Calculated properties

compound; space group; case; method; maximum PF/τ at 300 K with a Seebeck coefficient of at least 100 μV/K in magnitude [×10¹⁰ W/(m K² s)]
Ba2BiSbO6; C2/m; electrons; r²SCAN + SOC; 9.0